Compound & Functional & Bond dissociation enthalpy at 298 K [kJ/mol] & Gibbs energy of reaction at 298 K and 1 bar [kJ/mol] & Gibbs energy of reaction at 500 K and 1 bar [kJ/mol] & Gibbs energy of reaction at 700 K and 1 bar [kJ/mol] \\
\hline
gas-phase reaction SiH3(OEt) → SiH2(OEt) + H & ωB97M-V//PBE0-D3(BJ) & 389.0 & 352 & 327 & 300 \\